| Formula | Space group | Method | Ionisation energy [eV] |
|---|---|---|---|
| ordered Cs₀.₅K₀.₅AlO₂(102) surface | No. 61 | r2SCAN+rVV10 | 3.21 |